SmRh2Si2 (Fmmm); MS-B86bl; density of states within about 0.4 eV of the Fermi level 1.041 states/eV per atom; spin polarisation near the Fermi level 66.02 %